DFT results

The adsorbed product of the step O-Si(OEt)3* + H2O → O-Si(OH)(OEt)2* + EtOH (earlier: Si(OEt)4 binds at O-H and loses OEt as EtOH) on hydroxylated monoclinic HfO2(-111), with 2.3 terminal OH and 2.3 bridging OH per nm² (coverage 0.76 per nm²) was studied in r2SCAN on r2SCAN+rVV10 geometries (remark: the product may have lower forms), where its ΔVL on adsorption with respect to the adsorbate-free substrate equals -0.35 eV.

Reacted HF (split into F (on Zn) and H (on O)) on bare wurtzite ZnO(10-10) (coverage 0.75 per nm²) was studied in r2SCAN on r2SCAN+rVV10 geometries (remark: other products may be lower), where its ΔVL on adsorption with respect to the adsorbate-free substrate equals 0.05 eV.